Calculated properties

| Compound | Space group | Functional | Result |
|---|---|---|---|
| K3TcO2(CN)4 | P-1, triclinic | DFT-r2SCAN | 2p orbital population per O atom (occupied states) 4.7; centre of gravity of the occupied O 2p states with respect to the top of the valence band -2.38 eV; 2p orbital population per N atom (occupied states) 3.7; centre of gravity of the occupied N 2p states with respect to the top of the valence band -2.70 eV |
| Sr5In2 | Ibam, orthorhombic | DFT-r2SCAN | 5s orbital population per In atom (occupied states) 1.6; occupied In 5s band center relative to the Fermi level -4.95 eV; 5p orbital population per In atom (occupied states) 3.8; occupied In 5p band center relative to the Fermi level -0.79 eV |
| Zr5Pt | Cm | DFT-r2SCAN | 4d orbital population per Zr atom (occupied states) 3.1; occupied Zr 4d band center relative to the Fermi level -1.49 eV; 5d orbital population per Pt atom (occupied states) 8.8; occupied Pt 5d band center relative to the Fermi level -4.15 eV |
| RuV3S6 | P-1, triclinic | DFT-r2SCAN | 4d orbital population per Ru atom (occupied states) 6.9; occupied Ru 4d band center relative to the Fermi level -2.81 eV; 3d orbital population per V atom (occupied states) 3.8; occupied V 3d band center relative to the Fermi level -2.40 eV; 3p orbital population per S atom (occupied states) 4.5; occupied S 3p band center relative to the Fermi level -3.98 eV |
| MgHfIn2 | P4/mmm, tetragonal | DFT-r2SCAN | 5d orbital population per Hf atom (occupied states) 3.5; occupied Hf 5d band center relative to the Fermi level -2.12 eV; 5s orbital population per In atom (occupied states) 1.1; occupied In 5s band center relative to the Fermi level -6.42 eV; 5p orbital population per In atom (occupied states) 2.5; occupied In 5p band center relative to the Fermi level -3.46 eV |
| Rb2Cr3MoF12 | C2/m, monoclinic | r2SCAN+U | 2p orbital population per F atom (occupied states) 5.7; occupied F 2p band center relative to the Fermi level -7.22 eV |
| YbGa4 | I4/mmm, tetragonal | DFT-r2SCAN | 4p orbital population per Ga atom (occupied states) 2.1; occupied Ga 4p band center relative to the Fermi level -4.01 eV |
| Ba2RhCu | Amm2 | DFT-r2SCAN | 5p orbital population per Ba atom (occupied states) 6.0; occupied Ba 5p band center relative to the Fermi level -13.99 eV; 4d orbital population per Rh atom (occupied states) 9.0; occupied Rh 4d band center relative to the Fermi level -1.65 eV; 3d orbital population per Cu atom (occupied states) 9.8; occupied Cu 3d band center relative to the Fermi level -2.86 eV |
| Ba2Au4Ga3Sn | P-4m2, tetragonal | DFT-r2SCAN | 4p orbital population per Ga atom (occupied states) 2.5; occupied Ga 4p band center relative to the Fermi level -2.92 eV; 5s orbital population per Sn atom (occupied states) 1.6; occupied Sn 5s band center relative to the Fermi level -7.30 eV; 5p orbital population per Sn atom (occupied states) 3.0; occupied Sn 5p band center relative to the Fermi level -2.92 eV |
| Sr3Pb3SnS8 | R-3m, rhombohedral | r2SCAN+rVV10 | 3p orbital population per S atom (occupied states) 5.0; centre of gravity of the occupied S 3p states with respect to the top of the valence band -2.10 eV |
| TaRuBe | P-62m, hexagonal | DFT-r2SCAN | 5d orbital population per Ta atom (occupied states) 3.7; occupied Ta 5d band center relative to the Fermi level -2.62 eV; 4d orbital population per Ru atom (occupied states) 7.2; occupied Ru 4d band center relative to the Fermi level -2.89 eV |
| NaPdHg | Imma, orthorhombic | DFT-r2SCAN | 4d orbital population per Pd atom (occupied states) 9.6; occupied Pd 4d band center relative to the Fermi level -2.39 eV; 5d orbital population per Hg atom (occupied states) 9.9; occupied Hg 5d band center relative to the Fermi level -7.67 eV |